Computed values

PET-MAD-S 1.6 (machine-learned potential) run on SrMgZn [P-6m2], Al substituting for Zn, 1 in 12 finished: ΔE_sub = -0.01 eV
HSEsol run on ThSi2-type Si₂U finished: DOS near E_F (about ±0.2 eV) = 0.666 states/eV per atom
DFT-PBEsol run on AgCu₄Ti₃ [Pmm2], neutral silver-site vacancy (V(Ag)), 32-atom cell, chemical potentials of the pure elements finished: E_form = 1.19 eV
optPBE-vdW run on GaIn₃N₄ [R3̄m], neutral gallium-on-indium antisite (Ga(In)) (site 2 of 2), 32-atom cell, chemical potentials of the pure elements finished: E_form = -0.28 eV
DFT-PBEsol run on AgCsF₃ [Cmmm], neutral fluorine-site vacancy (V(F)) (site 1 of 2), 30 atoms/cell finished: DOS near E_F (about ±0.4 eV) = 0.268 states/eV per atom
r2SCAN+rVV10 run on Ag₃Al₂NiTi₆ [I4mm] finished: ΔH_f = -0.13 eV/atom
DFT-PBEsol run on Cd₅S₃Te₂ [Imm2], (100) slab, d_slab = 8.6 Å finished: ionisation energy = 5.69 eV
r2SCANh run on Cd₃Mg₃Se₅Te [P3m1], phosphorus atom occupying a selenium lattice site (P(Se)) (site 5 of 5), 1 out of 20 finished: computed maximum gap around the Fermi energy = 1.245 eV, computed highest occupied to lowest unoccupied eigenvalue gap = 0.056 eV, highest spin moment of any atom = 0.231 μ_B
vdW-DF-C09 run on AlCo₂Si, (110) film, ~8 Å thick, indexed on the ordered crystal's axes (remark: doubtful: a missing or small moment may come from starting with too little spin, or none) finished: DOS near E_F (about ±0.2 eV) = 0.871 states/eV per atom
DFT (r2SCAN) run on Nb₅Se₄ [I4/m], vanadium atom occupying a niobium lattice site (7-fold site), 1 out of 15 finished: DOS near E_F (about ±0.4 eV) = 0.557 states/eV per atom
r2SCAN+rVV10 run on Al₂In₂N₅Sc [Imm2], boron atom occupying an aluminum lattice site (B(Al)), 1 out of 10 finished: ΔE_sub = 2.85 eV
HSEsol+SOC run on Br₂CY₂ [R3̄m], sheet, 3L finished: computed E_g = 1.50 eV
r2SCAN+D3(BJ)-ATM run on GeLa₂O₉Zr₂ [C2/m], phosphorus atom occupying an oxygen lattice site (P(O)) (site 3 of 7), 1 out of 18 finished: total spin moment m_s of the cell = 1 μ_B, highest spin moment of any atom = 0.402 μ_B
DFT-PBEsol run on NbTi, (110) film, t ≈ 14 Å, outermost Nb atoms replaced with Zn finished: E_vac − E_F = 3.73 eV
PBEsol+DMFT run on 1T-NbS2 [P-3m1] finished: largest screened d-shell local moment in the paramagnetic phase = 0.155 μ_B, largest instantaneous d-shell moment m_inst = 1.675 μ_B, mass enhancement factor = 1.114
hybrid DFT (HSE06) run on beta-W, substitutional indium atom (In(W)) (12-fold site), 1 out of 32 finished: ΔE_sub = 2.09 eV
DFT (r2SCAN) run on Ca3PdZn8 [C2/m], (100) surface, 8.7 Å film finished: DOS near E_F (about ±0.2 eV) = 0.476 states/eV per atom
DFT-PBEsol run on Si₂TiW [Pmn2₁], (100) slab, d_slab = 4.0 Å finished: surface energy per unit area = 2.15 J/m²
DFT-PBEsol run on NbB2 [P-3m1] finished: DOS near E_F (about ±0.4 eV) = 0.338 states/eV per atom
rev-vdW-DF2 run on NbO₈Ti₃ [Pmm2] finished: DOS near E_F (about ±0.4 eV) = 0.492 states/eV per atom
DFT (r2SCAN) run on Cs₂PbSn₂Te₄ [C2/m] finished: ΔH_f = -0.72 eV/atom
DFT-PBEsol run on CaSc4Zn5 [P4/mmm] finished: DOS near E_F (about ±0.2 eV) = 0.830 states/eV per atom, Voigt–Reuss–Hill shear modulus = 42.87 GPa, Young's modulus (Voigt–Reuss–Hill average) = 107.1 GPa, elastic constant C11 = 103.9 GPa, elastic constant C12 = 53.42 GPa, elastic constant C13 = 54.77 GPa
DFT (r2SCAN) run on AlFe₃Y₂ [R3̄m], neutral yttrium-site vacancy (V(Y)), 24 atoms/cell finished: average outward movement of the atoms coordinating the defect site = -0.016 angstrom, maximum host-atom displacement = 1.105 angstrom
DFT (r2SCAN) run on CoLaSb₂ [P4/nmm], (101) slab, d_slab = 11.9 Å finished: magnetic moment per atom = 0.35 μ_B/atom
BEEF-vdW run on AgAu₁₂Zn₃ [P4/mmm], neutral silver self-interstitial (Agᵢ), 32 atoms/cell finished: DOS near E_F (about ±0.4 eV) = 0.265 states/eV per atom
r2SCAN+D3(BJ) run on S₂Se₄Zr₃ [P3m1] finished: ΔH_f = -1.68 eV/atom
DFT-PBEsol run on CoMg₆Sn₂ [P6̄2m] finished: DOS near E_F (about ±0.4 eV) = 0.499 states/eV per atom
SG4 run on Ti2V2GeSi [P4mm], Ta substituting for V, 1 in 8 finished: DOS near E_F (about ±0.4 eV) = 0.599 states/eV per atom
hybrid DFT (HSE06) run on BrO₄Y₃ [Cmcm], sulfur atom occupying a bromine lattice site (S(Br)), 1 out of 4 finished: unit-cell parameter a = 4.054 angstrom, b lattice parameter = 11.67 angstrom, c lattice constant = 11.59 angstrom, ⟨d⟩ from the doped site to its 24 NNs = 3.593 angstrom, relative change in volume per atom = -0.415 %
hybrid DFT (HSE06) run on Co₂Ni₅Pt₅ [C2/m], silver atom occupying a platinum lattice site (Ag(Pt)) (next to 8 Ni and 4 Pt), 1 out of 15 (remark: doubtful: the cells may be in different spin or electronic states, so their differences needn't come from the stated change) finished: ΔE_sub = 0.19 eV
optPBE-vdW run on Fe₁₀Si, (100) film, t ≈ 10 Å, outermost Fe atoms replaced with Ru finished: E_vac − E_F = 4.50 eV
HISS run on LaMnSbO6 [P312], neutral Cu interstitial, 27-atom cell (remark: doubtful: the run may have ended in a false, metastable or unconverged electronic or spin state) finished: computed maximum gap around the Fermi energy = 1.971 eV, computed highest occupied to lowest unoccupied eigenvalue gap = 1.971 eV, total spin moment m_s of the cell = 8 μ_B, highest spin moment of any atom = 2.815 μ_B